Calculated properties

crystal, symmetry, system, functional, strain energy [meV atom⁻¹], average in-plane stress (tensile positive) [GPa]
strontium stannate, "Imma, No. 74", (100)-plane biaxial strain: -1%, SevenNet-l3i5 (machine-learned potential), 2.625, -3.100
ordered Rb2Al2.5In0.5, "Imm2, No. 44", "+2% (001) biaxial strain, out-of-plane dimension fixed", r²SCAN, 4.503, 1.041